Simulation summary

amorphous Si3N4 with 4.3 NH2 and 4.3 NH per nm², full inhibitor layer of chlorotrimethylsilane (bound by SiMe3Cl + H* → SiC3H9* + HCl), 1.16 nm² cell, 2.6 molecules per nm² by r²SCAN+rVV10 (remark: one patch of a glass that a learned potential made; the full layer is unfavourable at 200 °C and 100 Pa; the slab has a lower form; this layer may not form) => mean length of the Si-N bonds to the surface 1.74 Å, mean Bader charge of a molecule's largest adsorbed fragment 0.79 e, change in the cell's dipole moment from the uninhibited surface (positive if its positive end points outward) -0.25 e Å